Simulation summary

rhombohedral bismuth telluride (R-3m, No. 166), P replacing Te, on the 6c site with 3 Bi + 2 Te neighbours at a mean 3.36 Å by r2SCAN+rVV10 -> net atomic charge of P from Bader analysis, defect charge state -1 -0.66 e